Simulation summary

GaBPSb in R3m / GGA-PBE (remark: doubtful) / static dielectric constant: 13.1